Calculations on Mo at the Ir/TaN coincidence phase boundary, (111) plane of Ir against the Ta-terminated (0001) plane of WC-type TaN (A = 1.02 nm² per solute, coincidence lattice of 16:13 surface meshes, azimuthal rotation 13.9°, TaN strained by 2.7% and 2.7%) with r2SCAN meta-GGA (remark: not checked against measurements; an idealized interface, with no sites tried inside the TaN) yield an E_seg at the most favorable segregation site, relative to a substitutional site in bulk Ir (negative if bound) of 0.14 eV.